Relaxed structures from a DFT study of a Si dangling bond (backed by two O and one Si) near the interface of SiO2 on Si(001) (model 2)

They can include metastable forms and reference structures, such as a clean host or a free molecule. Learned potentials proposed many of the starting structures, and made any amorphous part.

A reaction's end (ClH7O85Si167), relaxed in r2SCAN:
260
Lattice="12.1738 0 0 0 12.1738 0 0.0833 -0.0539 29.9199" pbc="T T T"
H 12.123 8.19 0.059
Si 9.067 6.949 0.199
Si 7.04 10.75 0.543
Si 4.112 5.242 0.664
O 7.849 7.927 0.662
Si 0.938 0.408 0.818
O 8.612 5.57 0.915
H 3.534 1.23 1.114
Si 10.065 3.006 1.09
O 3.861 6.792 1.052
Si 11.162 7.756 1.088
O 2.048 11.421 1.139
Si 4.919 1.759 1.218
Si 0.027 4.095 1.225
Si 10.915 11.643 1.26
Si 7.318 8.841 1.938
O 2.987 9.096 1.88
Si 6.152 0.052 2.213
Si 8.737 4.591 2.224
Si 1.138 2.333 2.3
Si 4.741 3.756 2.369
Si 3.541 7.646 2.408
Si 2.516 10.561 2.45
Si 9.924 1.149 2.482
Si 12.054 6.07 2.462
Si 10.993 9.653 2.465
Si 6.742 4.273 3.531
Si 5.588 7.998 3.501
Si 7.932 0.661 3.635
Si 9.032 9.186 3.619
Si 4.355 11.494 3.611
Si 2.961 3.003 3.679
Si 1.797 6.675 3.701
Si 10.273 5.458 3.817
Si 0.638 10.22 3.825
Si 11.65 1.811 3.875
Si 6.13 6.125 4.893
Si 3.68 1.161 4.973
Si 7.311 2.478 4.988
Si 2.393 4.837 5.049
Si 9.639 7.348 5.043
Si 4.939 9.711 5.012
Si 8.492 10.991 5.016
Si 0.051 12.104 5.127
Si 10.973 3.655 5.155
Si 1.224 8.428 5.166
Si 5.489 1.828 6.347
Si 4.293 5.478 6.306
Si 1.897 0.56 6.416
Si 9.114 3.032 6.424
Si 7.856 6.702 6.402
Si 11.502 7.884 6.43
Si 3.104 9.092 6.401
Si 6.705 10.357 6.401
Si 10.337 11.537 6.4
Si 0.619 4.268 6.483
Si 6.097 0.009 7.736
Si 4.884 3.657 7.714
Si 3.681 7.27 7.744
Si 9.74 1.19 7.759
Si 1.253 2.396 7.768
Si 8.501 4.871 7.761
Si 12.143 6.086 7.815
Si 7.28 8.529 7.766
Si 10.939 9.726 7.777
Si 2.485 10.917 7.773
Si 7.922 0.581 9.109
Si 11.587 1.772 9.115
Si 3.07 3.035 9.114
Si 6.69 4.246 9.123
Si 1.833 6.712 9.119
Si 5.466 7.916 9.13
Si 9.11 9.12 9.121
Si 0.623 10.329 9.112
Si 4.295 11.569 9.12
Si 10.319 5.458 9.151
Si 3.67 1.201 10.492
Si 7.289 2.386 10.465
Si 10.942 3.592 10.458
Si 2.443 4.872 10.454
Si 6.103 6.098 10.471
Si 9.729 7.317 10.484
Si 1.226 8.533 10.505
Si 4.873 9.755 10.491
Si 8.528 10.944 10.49
Si 12.198 12.129 10.51
Si 9.118 2.953 11.812
Si 0.598 4.245 11.78
Si 4.278 5.48 11.811
Si 7.914 6.733 11.844
Si 6.699 10.367 11.844
Si 1.863 0.56 11.874
Si 5.486 1.788 11.869
Si 11.544 7.937 11.851
Si 3.046 9.182 11.865
Si 10.364 11.501 11.87
Si 1.243 2.437 13.13
Si 8.506 4.827 13.077
Si 12.122 6.064 13.121
Si 3.695 7.331 13.137
Si 9.711 1.128 13.217
Si 4.901 3.657 13.172
Si 7.355 8.599 13.22
Si 10.978 9.719 13.323
Si 6.038 12.124 13.269
Si 2.437 10.939 13.351
Si 1.805 6.725 14.363
Si 11.598 1.793 14.452
Si 3.071 3.037 14.488
Si 6.749 4.273 14.508
Si 10.27 5.424 14.459
Si 5.523 7.956 14.512
Si 7.871 0.51 14.613
Si 9.134 9.164 14.711
Si 0.599 10.345 14.76
Si 4.275 11.492 14.757
Si 2.53 4.973 15.69
Si 7.409 2.461 15.835
Si 10.97 3.602 15.776
Si 6.356 6.195 15.809
Si 3.654 1.282 15.944
Si 9.404 7.107 15.867
Si 1.166 8.339 15.944
Si 12.143 0.138 16.018
Si 4.869 9.553 16.132
Si 8.484 10.972 16.186
O 7.867 6.653 16.437
Si 0.597 4.492 16.963
Si 4.222 6.013 17.019
Si 5.561 1.997 17.147
Si 11.496 7.3 17.107
Si 9.352 2.615 17.191
Si 10.099 0.274 17.263
Si 1.788 0.906 17.336
Si 3.206 8.204 17.271
O 12.118 5.869 17.616
Si 6.741 9.943 17.607
O 6.064 0.815 18.127
O 5.305 3.302 18.086
H 2.153 11.953 18.231
Si 1.444 2.987 18.508
O 11.359 8.171 18.467
O 9.16 3.413 18.641
Si 4.257 4.378 18.689
O 2.978 8.512 18.868
O 2.875 3.591 19.026
Si 6.009 11.647 19.008
O 9.85 10.173 19.23
O 8.875 7.798 19.324
Si 7.313 8.29 19.341
O 6.296 7.016 19.434
Si 10.466 11.66 19.427
Si 10.253 8.649 19.52
O 4.504 11.493 19.592
O 0.477 2.882 19.805
O 12.036 11.654 19.886
O 4.856 4.904 20.096
Si 8.921 3.269 20.243
O 7.039 11.821 20.236
O 7.898 2.055 20.5
Si 2.949 8.344 20.483
Si 5.387 6.332 20.624
O 9.632 0.124 20.663
O 2.3 0.059 20.808
O 4.097 7.272 20.931
O 1.455 7.914 20.935
Si 3.643 11.319 20.947
Si 8.106 0.544 21.026
O 10.322 2.945 20.976
O 8.256 4.558 20.975
O 10.972 8.614 20.953
O 3.262 9.774 21.129
Si 11.899 2.738 21.218
Cl 7.075 9.109 21.239
Si 0.732 12.088 21.197
Si 12.205 7.89 21.707
O 0.119 1.284 21.798
O 11.758 6.339 21.783
O 6.276 5.972 21.938
O 4.542 11.751 22.209
O 0.174 3.827 22.31
Si 7.342 4.795 22.309
O 0.671 10.949 22.314
H 7.912 0.417 22.473
O 6.615 3.405 22.748
Si 12.028 5.266 22.944
O 0.094 8.594 23.173
H 2.61 7.238 23.417
H 4.02 7.807 23.477
O 8.241 5.236 23.591
O 3.099 8.042 23.621
Si 0.069 10.167 23.578
O 1.16 5.785 23.736
Si 4.594 0.016 23.758
O 4.965 1.584 23.759
O 10.733 10.722 23.806
O 10.818 5.285 23.995
Si 6.125 2.639 24.094
O 3.143 11.915 24.418
Si 9.429 4.78 24.605
O 5.721 11.399 24.591
O 9.546 3.164 24.706
O 7.331 1.841 24.839
O 8.207 10.618 24.774
O 5.551 6.373 24.947
O 6.297 8.876 24.949
O 0.99 10.44 24.889
O 3.219 5.156 25.033
Si 9.729 11.076 25.025
O 5.514 3.757 25.079
O 9.666 0.522 25.219
Si 1.639 5.377 25.218
Si 6.717 10.389 25.338
Si 8.842 1.903 25.433
Si 4.735 5.088 25.505
Si 2.403 10.971 25.496
O 0.932 3.961 25.608
Si 6.031 7.601 25.888
O 3.381 9.769 25.944
O 9.221 5.441 26.072
O 1.276 6.592 26.224
O 10.302 10.171 26.236
O 2.886 2.466 26.55
O 7.381 7.22 26.689
O 0.414 1.556 26.837
Si 1.346 2.904 26.774
O 2.132 11.777 26.872
O 8.795 2.227 27.014
O 4.874 7.911 26.97
O 6.65 10.537 26.971
O 4.74 5.162 27.119
H 3.585 2.614 27.196
Si 8.284 6.012 27.263
Si 3.75 9.006 27.321
O 12.018 8.492 27.503
Si 1.098 7.429 27.603
Si 11.126 9.863 27.579
Si 0.888 0.228 27.675
O 7.314 4.801 27.758
O 2.429 8.301 27.931
O 12.004 11.198 27.866
O 5.432 2.912 28.077
O 1.127 3.704 28.145
Si 5.779 4.503 28.152
O 5.504 0.29 28.269
O 4.435 10.036 28.384
Si 5.841 10.864 28.367
O 9.289 0.145 28.493
Si 8.888 1.716 28.528
O 9.148 6.596 28.51
O 0.933 6.286 28.759
O 10.003 9.776 28.771
Si 5.87 1.672 29.039
O 1.27 0.744 29.168
O 7.465 1.819 29.284
Si 1.315 4.787 29.308
O 9.887 2.641 29.399
O 5.5 5.12 29.611
Si 9.399 11.091 29.587
O 2.89 4.705 29.747

A reaction's end (ClH7O85Si167), relaxed in r2SCAN:
260
Lattice="12.1738 0 0 0 12.1738 0 0.0833 -0.0539 29.9199" pbc="T T T"
H 12.125 8.177 0.056
Si 9.069 6.942 0.213
Si 7.025 10.739 0.539
Si 4.106 5.245 0.67
O 7.854 7.93 0.664
Si 0.936 0.401 0.813
O 8.604 5.572 0.939
H 3.526 1.227 1.134
Si 10.06 3.004 1.098
O 3.872 6.798 1.058
Si 11.167 7.75 1.092
O 2.049 11.418 1.14
Si 4.912 1.755 1.227
Si 0.023 4.09 1.219
Si 10.912 11.637 1.26
Si 7.319 8.838 1.942
O 2.993 9.098 1.885
Si 6.151 0.048 2.213
Si 8.738 4.587 2.242
Si 1.139 2.33 2.294
Si 4.742 3.757 2.372
Si 3.547 7.648 2.415
Si 9.927 1.144 2.486
Si 12.061 6.063 2.462
Si 11 9.65 2.467
Si 2.518 10.562 2.454
Si 6.743 4.27 3.539
Si 5.593 7.997 3.508
Si 7.935 0.657 3.637
Si 9.037 9.185 3.621
Si 4.358 11.494 3.616
Si 2.961 3.002 3.68
Si 1.802 6.673 3.703
Si 10.282 5.456 3.824
Si 0.643 10.22 3.828
Si 11.655 1.809 3.875
Si 6.136 6.125 4.899
Si 3.686 1.162 4.976
Si 7.317 2.474 4.992
Si 9.647 7.349 5.046
Si 4.946 9.712 5.017
Si 8.5 10.991 5.019
Si 2.399 4.837 5.051
Si 0.059 12.105 5.13
Si 10.983 3.653 5.159
Si 1.23 8.428 5.168
Si 4.299 5.479 6.31
Si 1.905 0.563 6.42
Si 5.495 1.829 6.351
Si 9.123 3.032 6.426
Si 7.865 6.703 6.405
Si 11.51 7.888 6.434
Si 3.111 9.093 6.404
Si 6.712 10.358 6.405
Si 10.345 11.539 6.404
Si 0.627 4.27 6.488
Si 6.106 0.011 7.74
Si 4.894 3.66 7.717
Si 3.69 7.272 7.747
Si 9.751 1.192 7.763
Si 1.263 2.399 7.773
Si 8.513 4.872 7.764
Si 12.153 6.09 7.819
Si 7.29 8.531 7.769
Si 10.95 9.729 7.782
Si 2.495 10.92 7.776
Si 7.932 0.584 9.111
Si 11.599 1.776 9.12
Si 3.081 3.041 9.118
Si 6.702 4.25 9.125
Si 1.843 6.718 9.123
Si 5.476 7.919 9.133
Si 9.12 9.123 9.125
Si 0.634 10.334 9.116
Si 4.304 11.573 9.123
Si 10.329 5.462 9.155
Si 3.681 1.206 10.493
Si 7.302 2.39 10.466
Si 10.956 3.599 10.462
Si 2.457 4.88 10.458
Si 6.118 6.102 10.473
Si 9.741 7.322 10.49
Si 1.239 8.54 10.511
Si 4.885 9.759 10.494
Si 8.54 10.948 10.493
Si 0.038 12.134 10.516
Si 9.13 2.961 11.813
Si 0.614 4.252 11.783
Si 4.294 5.49 11.813
Si 6.711 10.371 11.846
Si 1.879 0.568 11.881
Si 5.498 1.793 11.868
Si 7.926 6.739 11.852
Si 11.557 7.946 11.856
Si 3.06 9.19 11.871
Si 10.377 11.507 11.873
Si 1.258 2.445 13.137
Si 8.519 4.831 13.083
Si 12.139 6.074 13.122
Si 3.721 7.343 13.143
Si 9.724 1.138 13.214
Si 4.915 3.662 13.17
Si 7.372 8.609 13.227
Si 10.99 9.729 13.329
Si 6.048 12.129 13.267
Si 2.457 10.947 13.361
Si 1.83 6.731 14.357
Si 11.608 1.805 14.453
Si 3.091 3.042 14.493
Si 6.754 4.279 14.511
Si 10.286 5.438 14.456
Si 5.545 7.974 14.528
Si 7.882 0.517 14.602
Si 9.149 9.178 14.722
Si 0.614 10.358 14.762
Si 4.3 11.496 14.772
Si 2.552 4.981 15.691
Si 7.412 2.458 15.829
Si 10.979 3.616 15.775
Si 6.376 6.204 15.812
Si 9.424 7.118 15.871
Si 1.197 8.35 15.931
Si 12.156 0.154 16.021
Si 3.671 1.286 15.953
Si 4.925 9.574 16.169
Si 8.497 10.999 16.185
O 7.891 6.647 16.421
Si 0.618 4.489 16.957
Si 4.236 6.043 17.016
Si 11.534 7.3 17.08
Si 10.104 0.311 17.247
Si 5.564 2.034 17.158
Si 9.347 2.637 17.18
Si 1.801 0.917 17.342
Si 3.234 8.224 17.266
O 12.145 5.869 17.603
Si 6.812 9.984 17.667
O 5.309 3.382 18.027
H 2.155 11.955 18.229
O 6.026 0.926 18.252
O 11.442 8.184 18.43
Si 1.461 2.998 18.517
O 9.106 3.424 18.628
Si 4.261 4.423 18.69
O 3.03 8.517 18.882
O 2.894 3.609 19.033
Si 5.979 11.703 19.021
O 9.91 10.172 19.123
O 8.931 7.796 19.164
Si 10.29 8.646 19.446
Si 10.452 11.667 19.394
O 6.434 7.019 19.627
Si 7.397 8.348 19.55
O 4.446 11.472 19.59
O 0.486 2.89 19.811
H 5.019 9.609 19.828
O 12.014 11.702 19.877
O 4.887 4.925 20.09
Si 8.874 3.253 20.228
O 6.93 11.779 20.346
O 5.71 9.255 20.406
O 7.874 2.011 20.469
Si 2.913 8.294 20.488
O 9.574 0.054 20.638
Si 5.393 6.335 20.694
O 2.257 0.11 20.821
O 10.29 2.926 20.93
O 1.442 7.825 20.938
O 11.027 8.647 20.877
Si 3.549 11.32 20.946
Si 8.076 0.515 21.042
O 8.208 4.524 20.989
O 4.051 7.231 20.97
H 5.982 9.952 21.024
O 3.124 9.771 21.125
Si 11.865 2.76 21.203
Si 0.681 12.127 21.201
Cl 8.035 8.92 21.533
Si 12.181 7.878 21.691
O 0.069 1.312 21.812
O 11.662 6.357 21.811
O 6.221 5.924 22.031
O 4.499 11.67 22.203
O 0.118 3.851 22.294
Si 7.318 4.765 22.339
O 0.64 10.983 22.312
H 7.93 0.431 22.497
O 6.625 3.353 22.769
Si 11.988 5.28 22.956
O 0.097 8.614 23.142
O 8.233 5.213 23.604
Si 12.206 10.18 23.557
Si 4.573 -0.028 23.748
O 4.961 1.531 23.723
O 1.133 5.791 23.716
O 10.698 10.724 23.793
O 10.806 5.267 24.038
Si 6.103 2.596 24.102
O 3.121 11.887 24.413
Si 9.41 4.764 24.626
O 5.691 11.345 24.576
O 9.513 3.147 24.721
O 8.191 10.621 24.761
O 7.298 1.805 24.874
O 0.953 10.444 24.872
O 3.229 5.223 25.004
O 5.621 6.316 24.974
O 6.315 8.846 24.954
Si 9.71 11.072 25.026
O 5.451 3.705 25.07
O 9.651 0.514 25.24
Si 1.644 5.4 25.183
Si 6.712 10.364 25.333
Si 8.816 1.888 25.453
Si 4.731 5.07 25.497
Si 2.371 10.946 25.488
O 0.974 3.97 25.603
Si 6.047 7.573 25.892
O 3.311 9.687 25.879
O 9.199 5.43 26.09
O 1.272 6.614 26.195
O 10.285 10.155 26.226
O 2.914 2.441 26.538
O 7.38 7.234 26.74
O 0.45 1.549 26.812
Si 1.381 2.901 26.759
O 4.849 7.883 26.934
O 2.134 11.733 26.877
O 8.773 2.222 27.031
O 6.65 10.535 26.961
O 4.712 5.126 27.114
H 3.624 2.626 27.163
Si 8.274 6.005 27.285
Si 3.727 8.978 27.285
O 12.011 8.493 27.496
Si 1.084 7.421 27.588
Si 11.115 9.862 27.57
Si 0.892 0.22 27.665
O 7.294 4.796 27.762
O 11.987 11.204 27.84
O 2.418 8.285 27.932
O 5.426 2.898 28.082
O 1.158 3.681 28.141
Si 5.76 4.491 28.152
O 5.494 0.28 28.27
O 4.413 10.037 28.316
Si 5.826 10.854 28.351
O 9.282 0.142 28.501
Si 8.873 1.71 28.544
O 9.153 6.57 28.529
O 0.91 6.266 28.73
O 9.998 9.774 28.767
Si 5.858 1.659 29.048
O 1.269 0.728 29.16
O 7.452 1.804 29.302
Si 1.308 4.777 29.297
O 9.872 2.64 29.409
O 5.485 5.116 29.608
Si 9.39 11.083 29.589
O 2.876 4.72 29.762

A reaction's end (ClH7O85Si167), relaxed in r2SCAN:
260
Lattice="12.1738 0 0 0 12.1738 0 0.0833 -0.0539 29.9199" pbc="T T T"
H 12.122 8.18 0.055
Si 9.063 6.951 0.203
Si 7.021 10.747 0.549
Si 4.107 5.25 0.662
O 7.848 7.934 0.664
Si 0.929 0.402 0.816
O 8.602 5.575 0.924
H 3.515 1.234 1.138
Si 10.052 3.005 1.083
O 3.869 6.802 1.053
Si 11.161 7.752 1.087
O 2.042 11.42 1.141
Si 4.901 1.763 1.228
Si 0.017 4.09 1.214
Si 10.905 11.637 1.26
Si 7.313 8.84 1.943
O 2.988 9.099 1.885
Si 6.143 0.056 2.216
Si 8.732 4.59 2.227
Si 1.13 2.331 2.294
Si 4.735 3.765 2.37
Si 3.541 7.648 2.411
Si 9.918 1.148 2.478
Si 12.053 6.063 2.457
Si 10.992 9.649 2.465
Si 2.512 10.562 2.453
Si 6.739 4.272 3.533
Si 5.587 7.997 3.507
Si 7.928 0.66 3.636
Si 9.031 9.184 3.621
Si 4.351 11.495 3.615
Si 2.954 3.006 3.677
Si 1.795 6.672 3.698
Si 10.273 5.455 3.817
Si 0.635 10.219 3.826
Si 11.645 1.809 3.871
Si 6.131 6.124 4.897
Si 3.677 1.164 4.973
Si 7.31 2.477 4.989
Si 2.391 4.837 5.05
Si 9.64 7.346 5.043
Si 4.939 9.712 5.015
Si 8.493 10.991 5.016
Si 0.049 12.104 5.126
Si 10.973 3.653 5.155
Si 1.223 8.425 5.165
Si 5.488 1.827 6.348
Si 4.292 5.476 6.307
Si 1.896 0.561 6.415
Si 9.115 3.031 6.424
Si 7.859 6.7 6.404
Si 11.503 7.883 6.431
Si 3.104 9.09 6.402
Si 6.706 10.356 6.403
Si 10.337 11.536 6.402
Si 0.618 4.268 6.484
Si 6.099 0.009 7.736
Si 4.886 3.656 7.715
Si 3.683 7.268 7.745
Si 9.742 1.19 7.761
Si 1.254 2.396 7.77
Si 8.505 4.869 7.764
Si 12.146 6.086 7.817
Si 7.283 8.528 7.767
Si 10.941 9.725 7.779
Si 2.486 10.918 7.772
Si 7.924 0.579 9.109
Si 11.59 1.773 9.117
Si 3.073 3.034 9.114
Si 6.694 4.244 9.123
Si 1.837 6.711 9.121
Si 5.469 7.913 9.131
Si 9.113 9.117 9.124
Si 0.626 10.329 9.113
Si 4.297 11.569 9.118
Si 10.324 5.456 9.155
Si 3.675 1.2 10.492
Si 7.294 2.384 10.465
Si 10.95 3.592 10.464
Si 2.449 4.87 10.456
Si 6.108 6.095 10.472
Si 9.733 7.314 10.489
Si 1.232 8.533 10.505
Si 4.877 9.755 10.489
Si 8.533 10.943 10.49
Si 0.029 12.13 10.511
Si 9.123 2.951 11.812
Si 0.609 4.242 11.787
Si 4.284 5.477 11.812
Si 7.918 6.728 11.849
Si 6.702 10.365 11.842
Si 1.87 0.562 11.875
Si 5.491 1.787 11.869
Si 11.552 7.936 11.852
Si 3.052 9.184 11.865
Si 10.37 11.5 11.871
Si 1.259 2.435 13.141
Si 8.508 4.819 13.083
Si 12.133 6.066 13.123
Si 3.704 7.331 13.134
Si 9.72 1.13 13.215
Si 4.909 3.654 13.176
Si 7.36 8.598 13.218
Si 10.988 9.719 13.323
Si 6.044 12.122 13.267
Si 2.443 10.942 13.351
Si 1.819 6.727 14.364
Si 11.609 1.791 14.453
Si 3.09 3.033 14.506
Si 6.75 4.265 14.521
Si 10.278 5.42 14.452
Si 5.53 7.954 14.512
Si 7.879 0.509 14.606
Si 9.143 9.163 14.705
Si 0.609 10.345 14.762
Si 4.282 11.495 14.757
Si 2.548 4.979 15.695
Si 7.411 2.445 15.845
Si 10.985 3.603 15.772
Si 6.363 6.195 15.814
Si 9.411 7.104 15.855
Si 1.182 8.341 15.946
Si 12.158 0.14 16.022
Si 3.677 1.276 15.968
Si 4.877 9.559 16.125
Si 8.498 10.977 16.174
O 7.878 6.65 16.432
Si 0.611 4.497 16.959
Si 4.233 6.024 17.031
Si 11.502 7.297 17.086
Si 5.581 1.989 17.193
Si 9.363 2.615 17.178
Si 10.11 0.28 17.261
Si 1.8 0.91 17.347
Si 3.221 8.216 17.286
O 12.125 5.871 17.609
Si 6.761 9.94 17.578
O 5.321 3.32 18.09
O 6.074 0.847 18.239
H 2.16 11.959 18.247
O 11.356 8.183 18.43
Si 1.458 3 18.51
O 9.152 3.412 18.625
Si 4.272 4.393 18.703
O 3.01 8.54 18.887
O 2.891 3.598 19.032
Si 6.019 11.619 19.016
O 9.86 10.183 19.214
Si 7.326 8.322 19.346
O 8.893 7.822 19.373
Si 10.484 11.664 19.425
O 6.343 7.025 19.468
Si 10.28 8.662 19.513
O 4.531 11.425 19.628
O 0.476 2.912 19.797
O 12.053 11.673 19.881
O 4.873 4.922 20.105
Si 8.91 3.23 20.22
O 7.06 11.704 20.293
O 7.886 1.996 20.432
Si 2.982 8.335 20.497
Si 5.421 6.344 20.643
O 9.641 0.088 20.682
O 2.325 0.039 20.815
O 7.035 9.085 20.779
H 7.124 10.054 20.804
O 10.307 2.874 20.944
O 11.079 8.681 20.9
Si 8.122 0.521 21.03
O 8.249 4.498 20.981
O 4.14 7.29 20.958
O 1.506 7.882 20.968
Si 3.658 11.293 20.983
Si 11.89 2.744 21.204
O 3.267 9.751 21.204
Si 0.75 12.099 21.197
Si 0.064 7.901 21.708
O 0.154 1.304 21.788
O 11.737 6.368 21.773
O 6.318 5.972 21.947
O 4.562 11.741 22.238
O 0.115 3.848 22.294
Si 7.32 4.737 22.304
H 7.966 8.458 22.268
O 0.668 10.972 22.322
H 7.917 0.432 22.477
O 6.52 3.363 22.67
Si 11.992 5.29 22.935
Cl 8.86 8.025 23.108
O 0.12 8.617 23.17
O 8.182 5.049 23.638
Si 12.217 10.188 23.573
O 1.124 5.787 23.726
Si 4.579 0.015 23.79
O 4.938 1.58 23.797
O 10.716 10.755 23.801
O 10.766 5.309 23.968
Si 6.111 2.642 24.068
O 3.118 11.892 24.418
Si 9.425 4.748 24.629
O 5.691 11.416 24.653
O 7.366 1.877 24.771
O 9.636 3.147 24.794
O 8.181 10.685 24.79
O 0.956 10.454 24.893
O 3.231 5.194 24.993
O 5.582 6.378 24.951
O 6.283 8.908 24.978
Si 9.719 11.085 25.034
O 5.522 3.769 25.054
Si 1.649 5.394 25.186
O 9.68 0.526 25.259
Si 8.846 1.902 25.448
Si 6.711 10.41 25.374
Si 4.742 5.101 25.481
Si 2.377 10.954 25.501
O 0.965 3.972 25.609
Si 6.038 7.611 25.889
O 3.315 9.695 25.895
O 9.211 5.452 26.075
O 1.296 6.612 26.201
O 10.285 10.147 26.223
O 2.911 2.441 26.538
O 7.38 7.247 26.711
O 0.448 1.547 26.814
Si 1.377 2.899 26.76
O 2.142 11.74 26.891
O 8.705 2.205 27.029
O 4.859 7.899 26.962
O 6.666 10.549 27.006
O 4.723 5.144 27.1
H 3.624 2.644 27.154
Si 8.277 6.026 27.265
Si 3.728 8.988 27.303
O 12.013 8.49 27.495
Si 1.09 7.422 27.59
Si 11.117 9.859 27.567
Si 0.89 0.22 27.668
O 7.301 4.816 27.753
O 11.988 11.202 27.839
O 2.419 8.29 27.944
O 5.437 2.911 28.076
O 1.157 3.678 28.144
Si 5.767 4.506 28.14
O 5.479 0.292 28.283
O 4.406 10.05 28.337
Si 5.818 10.868 28.377
O 9.275 0.143 28.501
Si 8.853 1.707 28.542
O 9.146 6.594 28.516
O 0.909 6.267 28.73
O 9.999 9.774 28.765
Si 5.85 1.673 29.051
O 1.258 0.733 29.165
O 7.443 1.799 29.324
Si 1.308 4.778 29.295
O 9.86 2.643 29.393
O 5.484 5.124 29.598
Si 9.387 11.083 29.586
O 2.876 4.721 29.758
